| Crystal | System | Functional | Remark | Segregation energy from its most stable site in bulk Mo (negative if bound) [eV] |
|---|---|---|---|---|
| interstitial C at the asymmetric 48.9° grain boundary (1 -4 0)/(-10 -2 7) (Σ51) in bcc Mo | site ranked 50 of 123 from the most stable by a learned potential, 0.81 solute atoms per nm² | DFT-PBEsol | not checked against measurements | -1.19 |